Calculated properties

LAK gives orthorhombic Au3Bi (Pmmn) a DOS near E_F (about ±0.2 eV) of 0.374 states/eV per atom.
vdW-DF-cx gives Zr2InC MAX phase (P63/mmc) a DOS near E_F (about ±0.2 eV) of 0.290 states/eV per atom.